Calculated properties

According to sX-LDA, CuAgZnSiSe4 [I-4, tetragonal] has an energy relative to the composition-weighted average of Cu2ZnSiSe4 and Ag2ZnSiSe4 in their I-42m forms of 6.277 meV/atom.